Q: What does r²SCAN with HSE06 band edges give for the point defect Ge_Zn in CdZnGe2P4 [#82]?
A: The FWHM at 300 K of the luminescence from electron capture by a centre of charge +2 is 0.26 eV.

Q: What does r²SCAN with HSE06 band edges give for the point defect Cu_Ga in delafossite CuGaO2 [#166] (remark: further charges may be stable)?
A: The FWHM at 300 K of the luminescence from electron capture by a centre of charge 0 is 0.41 eV.

Q: What does r²SCAN with HSE06 band edges give for the point defect Ni_Ti in rutile (TiO2) (remark: further charges may be stable)?
A: The FWHM at 300 K of the luminescence from electron capture by a centre of charge -1 is 0.66 eV.

Q: What does HSE06 give for the point defect V_O in YScO3 [#73] (Wyck. 16f, x/a = 0.12, y/b = 0.11, z/c = 0.16) (remark: further charges may be stable)?
A: The luminescence band width at 300 K for capture of a hole by the defect with charge +1 is 0.65 eV.